DFT results

Calculations on TiAg2Au in Fmmm with SevenNet-l3i5 (machine-learned potential) (remark: doubtful: the cell and its end members may not have kept one structure) yield an alloy formation enthalpy from the I4/mmm parent compounds TiAu3 and TiAg3 of -18.63 meV/atom.